Computed values

Formula	Case	Method	Remark	Hf 4f7/2 core-level binding energy (CLBE, from the surface's pre-adsorption vacuum level, aligned to one measured peak) [eV]
clean monoclinic HfO$_{2}$(001) slab	surface Hf atom (bonded to 5 O, and to F of the adsorbate; 0.9 Å below the adsorbate-free surface's top heavy atom; one of 3 alike) beside reacted ClF3 (split into ClF (on O) and 2 × F (on Hf)), coverage 0.95 per nm²	HSE06 ΔSCF on r2SCAN+rVV10 geometries	its lab check passed, but had no case like this; the surface is metastable, as it has a lower form; its calibration, in a metal, may not carry over; other products may be lower; less sure for a transition metal in a compound	22.28